Calculated properties

DFT-PBEsol predicts that the (100) surface of low cristobalite (SiO2) (7.5 Å film) has an ionization potential of 7.98 eV. As measured, SiO2 (amorphous) has an ionisation energy of 9.4 eV.
rev-vdW-DF2 predicts that a sheet of BiSbSeTe2 (space group P2/m) (2 layers) has an ionization potential of 5.20 eV.
PBE+D3(BJ) predicts that an ultrathin sheet of monoclinic HfSn2S4Se2 (space group Cm) (2 layers) (remark: doubtful) has an ionization potential of 6.35 eV.
DFT-r2SCAN predicts that a sheet of WTe2 has an ionization potential of 4.87 eV.